DFT results

Formula & Symmetry & Case & Functional & Remark & Highest optical phonon frequency at Γ [cm⁻¹] \\
\hline
Ga4C3 & R-3m & -0.8% biaxial strain in the (0001) plane & r2SCAN & without LO-TO splitting & 682 \\